Compound  Space group  Case  Method  Result  observed
GaS  -  2D sheet  DFT-PBEsol  CBM depth below vacuum 3.6 eV  -
h-MgO  P6$_{3}$/mmc  +2.25% uniaxial strain along [0001], other dimensions held  HSE06@PBE  theoretical band gap E$_{g}$ 4.7 eV  unstrained MgO (Fm-3m): band gap = 7.8 eV (direct)
ordered CsAlBr$_{1.5}$Cl$_{1.5}$  Fmm2  -  DFT (LDA)  theoretical band gap E$_{g}$ 1.2 eV  -
ordered SrZr$_{0.5}$Hf$_{0.5}$O$_{3}$  Amm2  -  DFT-r2SCAN  theoretical minimum vertical band gap 4.475 eV  -